Crystal; Symmetry; Method; ⟨ε2^inter⟩ (λ = 800–2500 nm); Average 700–1350 nm optical absorption per particle volume for a small spherical nanoparticle in water [μm² per μm³]; Average 400–700 nm optical absorption per particle volume for a small spherical nanoparticle in water [μm² per μm³]
PdCaBa; P21/c; r2SCAN; 30.7; 8.5; 31.9